DFT results

r2SCAN+rVV10 gives a Cl atom (bonded to Nb; Cl-Nb 2.36 Å; one of 4 alike) of intact adsorbed NbCl5 on α-cristobalite SiO2(101) slab with single (Q3) silanols at a coverage of 4.9 nm⁻² (surface concentration Γ = 0.61 nm⁻²) a vertical position with respect to the top non-H surface atom prior to adsorption of 2.0 Å.
r2SCAN+rVV10 predicts that a C atom (in C10H24MoN3; bonded to N and 3 C; C-N 1.44 Å, C-C 1.53 to 1.54 Å) of the adsorbed product of the step O-H* + Mo(NtBu)2(NMe2)2 → O-Mo(NtBu)2(NMe2)* + HNMe2 on hydroxylated monoclinic HfO2(-111), with 2.3 terminal OH and 2.3 bridging OH per nm² (coverage 0.76 per nm²) (remark: the product may have lower forms) has a vertical position with respect to the top non-H surface atom prior to adsorption of 3.5 Å.
r2SCAN+rVV10 gives a Cl atom (bonded to Sn, and to Ru of the surface; Cl-Sn 2.73 Å, Cl-surface Ru 2.48 Å) of intact adsorbed SnCl4 on bare RuAl(110) (coverage 1.00 per nm²) (remark: partly dissociated, with a bond stretched by over 18%; at best metastable, as a reacted form is lower) a vertical position with respect to the top non-H surface atom prior to adsorption of 2.4 Å.